Computed values

When LaMg6Al2 [#123] is calculated with PBEsol+D3(BJ), the formation enthalpy is -0.1 eV per atom. We ran SCAN+rVV10 on TiPdAl [#194] and found that its formation enthalpy is -0.8 eV per atom. When Ba2HfS4 [#139] is calculated with PET-OMat-S (machine-learned potential), the formation enthalpy is -1.9 eV per atom. When chalcopyrite CuAlTe2 is calculated with mBEEF, the formation enthalpy is -0.5 eV per atom. We ran OFR2 on Al3PSb2 [#156] and found that its formation enthalpy is -0.3 eV per atom. When Y3InO [#221] is calculated with LDA, the formation enthalpy is -1.7 eV per atom. When VCr2 [#12] is calculated with PBEsol, the formation enthalpy is -0.1 eV per atom. We ran r2SCAN+rVV10 on Sr2Li3Al4Si [#115] (remark: doubtful: it includes the strain energy of another functional's geometry) and found that its formation enthalpy is -0.2 eV per atom. We ran MACE-MPA-0 (machine-learned potential) on CaFe2Si2N [I4/mmm] and found that its formation enthalpy is -0.6 eV per atom. When Mo2CuRh [#139] is calculated with MACE-MPA-0 (machine-learned potential), the formation enthalpy is 0.1 eV per atom. We ran PBEsol on Cs4Li4PoTe3 [#107] and found that its formation enthalpy is -1.0 eV per atom. We ran MACE-MPA-0 (machine-learned potential) on Eu3Mg2Cu2P4 [#164] and found that its formation enthalpy is -0.9 eV per atom. When RbYIn2Cl6 [#146] is calculated with r2SCAN, the formation enthalpy is -1.9 eV per atom. We ran r2SCAN on Au2CdSiTe4 [I-4] and found that its formation enthalpy is -0.1 eV per atom. When RbKPdBr3Cl [#6] is calculated with HSE06, the formation enthalpy is -1.4 eV per atom. When La3AlC [Pm-3m] is calculated with r2SCAN-L, the formation enthalpy is -0.3 eV per atom. When K2PdO3 [#12] is calculated with optPBE-vdW, the formation enthalpy is -1.1 eV per atom. We ran BEEF-vdW on BiSbIn2O6 [#146] and found that its formation enthalpy is -1.4 eV per atom. We ran PBEsol on BaCaOsO6 [#143] and found that its formation enthalpy is -2.0 eV per atom. When BaCuSb [#187] is calculated with LDA, the formation enthalpy is -0.7 eV per atom. We ran HSE06 on TaMn2S6 [C2/m] (remark: doubtful: it includes the strain energy of another functional's geometry) and found that its formation enthalpy is -0.7 eV per atom. We ran WC on Ba3SrSi2S8 [C2] (remark: doubtful: it includes the strain energy of another functional's geometry) and found that its formation enthalpy is -1.6 eV per atom. When InGa4As2N2Sb [#8] is calculated with r2SCAN+SOC (remark: doubtful: it includes the strain energy of another functional's geometry), the formation enthalpy is -0.2 eV per atom. We ran HSE06 on Fe3PdB2 [#42] and found that its formation enthalpy is -0.1 eV per atom. We ran rev-vdW-DF2 on CaYPdAg [#216] and found that its formation enthalpy is -0.5 eV per atom. We ran TM on BaSrZn4 [#44] (remark: doubtful: it includes the strain energy of another functional's geometry) and found that its formation enthalpy is -0.1 eV per atom. We ran LDA on Ti6FeRuRh4 [I4/mmm] (remark: doubtful: it includes the strain energy of another functional's geometry) and found that its formation enthalpy is -0.7 eV per atom. We ran HSE06 on W3TiSi8 [#123] (remark: doubtful: it includes the strain energy of another functional's geometry) and found that its formation enthalpy is -0.4 eV per atom. We ran r2SCAN on Hf3Ag [#123] and found that its formation enthalpy is 0.0 eV per atom. When GeSi9 [#44] is calculated with PBEsol, the formation enthalpy is 0.0 eV per atom. We ran SevenNet-l3i5 (machine-learned potential) on Sr2ThS4 [Cmmm] and found that its formation enthalpy is -2.1 eV per atom. When TaAu6Al [#123] is calculated with AM05, the formation enthalpy is 0.0 eV per atom.